Computed values

Pt₂PbSi (space group Pmc2₁) / PBE / DOS within ~0.2 eV of EF: 0.432 states/eV per atom
Pd₆GeSi₂ (space group P6̄2m), (0001) biaxial strain, ε∥ = +3%, ε⊥ = 0 / r²SCAN / calculated bandgap energy: 0.00 eV